| Crystal | System | Theory | Remark | Result |
|---|---|---|---|---|
| 3-layer stack of BN in Ab Ca Ac stacking | sites labeled bottom to top, uppercase for anions and lowercase for cations | rev-vdW-DF2 with spin-orbit coupling | not checked against measurements | V_2 − V_1 (mean electrostatic potential at each layer's atoms, layers numbered from the bottom) -106.3 mV; V_3 − V_2 (mean electrostatic potential at each layer's atoms, layers numbered from the bottom) -29.1 mV |
| WS₂ multilayer (N = 4) with the atomic-plane sequence AbA CaC AbA BcB | sites labeled bottom to top, uppercase for anions and lowercase for cations | DFT (LDA) | not checked against measurements | V_2 − V_1 (mean electrostatic potential at each layer's atoms, layers numbered from the bottom) 90.5 mV; V_3 − V_2 (mean electrostatic potential at each layer's atoms, layers numbered from the bottom) -78.3 mV; V_4 − V_3 (mean electrostatic potential at each layer's atoms, layers numbered from the bottom) -91.0 mV |
| a 5-layer stack of WSe2 in AbA BcB AbA BcB CbC stacking | sites lettered from the bottom, anions in capitals | DFT (LDA) | not checked against measurements | V_2 − V_1 (mean electrostatic potential at each layer's atoms, layers numbered from the bottom) -49.5 mV; V_3 − V_2 (mean electrostatic potential at each layer's atoms, layers numbered from the bottom) 60.5 mV; V_4 − V_3 (mean electrostatic potential at each layer's atoms, layers numbered from the bottom) -62.0 mV; V_5 − V_4 (mean electrostatic potential at each layer's atoms, layers numbered from the bottom) -14.4 mV |
| a 3-layer stack of MoS2 in AbA BaB AbA stacking | sites lettered from the bottom, anions in capitals | rev-vdW-DF2 with spin-orbit coupling | not checked against measurements | V_2 − V_1 (mean electrostatic potential at each layer's atoms, layers numbered from the bottom) 8.5 mV; V_3 − V_2 (mean electrostatic potential at each layer's atoms, layers numbered from the bottom) -8.5 mV |